Ge2SiTa3V3 (P-62m, hexagonal) was studied in BLYP, where its net magnetization equals 0.35 μ_B/atom.

Within r2SCAN, a substitutional As impurity at the Bi site (AsBi) in Bi3Pd3Sb (R-3, rhombohedral) (1-in-12 replacement) is found to have a density of states within about 0.4 eV of the Fermi energy of 0.453 states/eV per atom.

Within HSE06, a substitutional Re impurity at the Mn site (ReMn) in B2Fe4MnP (Fmmm, orthorhombic) (1-in-4 replacement) (remark: doubtful: it includes the strain energy of another functional's geometry) is found to have a substitution energy E_sub of 0.58 eV.

Within r²SCAN+SOC, the CaCuGa2Pd(100) surface (I-4m2, tetragonal) (4.2 Å thick film) is found to have a γ_surf of 1.05 J m⁻².

Within PBEsol+DMFT, AuMnPd2 (P4/mmm, tetragonal) is found to have a long-time d-shell moment in the paramagnet (maximum over sites) of 4.077 μB and a largest unscreened (instantaneous) d-shell local moment of 4.157 μB.

RuSiTa (P21/m, monoclinic) was studied in r2SCAN, where its shortest interatomic distance equals 2.386 Å.

Within HSE12s, the (11-20) surface of Hf4GaSnN2 (P-6m2) (8.0 Å film) is found to have a computed bandgap of 0.00 eV.

A neutral Br vacancy (next to 1 Cd and 2 V) in a sheet of V2CdBr6 (27-atom cell) was studied in HSE06 (remark: not the ground state; doubtful), where its VBM depth below vacuum equals 6.57 eV.

Within sX-LDA, a neutral I vacancy (site 2 of 2) in a sheet of ZrI2 (36-atom cell) (remark: doubtful) is found to have a VBM depth below vacuum of 4.21 eV.

A neutral Mo-on-Ta antisite (MoTa) (site 2 of 3) in MoS7SeTa3 (R3m, rhombohedral) (pure-element reservoirs, 36-atom supercell) was studied in PET-MAD-S 1.6 (machine-learned potential) (remark: doubtful: it includes the strain energy of another functional's geometry), where its formation enthalpy equals 0.53 eV.

Within BLYP, a (101) film of TiAg (about 14 Å thick, with Cd for the outermost Ag) is found to have a density of states within about 0.2 eV of the Fermi energy of 0.815 states/eV per atom.

Within MS-PBEl, the Ru5ScZr4(110) surface (P4/mmm, tetragonal) (9.1 Å thick film) is found to have a density of states within about 0.2 eV of the Fermi energy of 0.861 states/eV per atom.

Br3Rh (C2/m, monoclinic) was studied in HSE06+D3, where its computed E_g^dir equals 2.811 eV.

the MnNaO6Si2(001) surface (C2/c, monoclinic) (10.4 Å thick film) was studied in r²SCAN+rVV10, where its γ_surf equals 1.53 J m⁻².

Within r2SCAN, a neutral vacancy on the Se sublattice (VSe) in a sheet of InSbSeTe2 (pure-element reservoirs, 35-atom supercell) (remark: doubtful) is found to have a formation enthalpy of 1.73 eV.

A substitutional Y impurity at the La site (YLa) in LaNiO4Sr (Cmcm, orthorhombic) (1-in-4 replacement) was studied in r2SCAN (remark: doubtful), where its substitution energy E_sub equals -0.47 eV.

Within PBEsol, HfN5Zr5 (C2/m, monoclinic) is found to have a heat of formation of -1.79 eV/atom.

The (101) surface of Zr4IrPt (P4/mcc) (4.2 Å film) was studied in optB88-vdW, where its computed bandgap equals 0.00 eV.

Within HSE06, a substitutional Sn impurity at the Al site (SnAl) in C15 Al2La (1-in-32 replacement) is found to have a density of states within about 0.4 eV of the Fermi energy of 0.436 states/eV per atom.

A 2D form of Ac2Br2Si (P-3m1, trigonal) (3 ML) was studied in HSE06+D3(BJ), where its computed bandgap equals 0.90 eV.

Co2NbTi3 (P4/mmm, tetragonal) was studied in r2SCAN, where its bulk modulus K equals 171 GPa.

the GeHf3Si2Ti3(10-10) surface (P-62m, hexagonal) (12.1 Å thick film) was studied in HSE06 (remark: doubtful: it includes the strain energy of another functional's geometry), where its γ_surf equals 2.62 J m⁻².

Sn substituting for Rh in L12 TaRh3 (Pm-3m) (1 in 24) was studied in r2SCAN, where its substitution energy E_sub equals 0.56 eV.

Ag10AuPt (Cm, monoclinic) was studied in vdW-DF (remark: doubtful: it includes the strain energy of another functional's geometry), where its enthalpy of mixing ΔH_mix from the Amm2 end members AuAg5 and PtAg5 equals -3.601 meV atom⁻¹.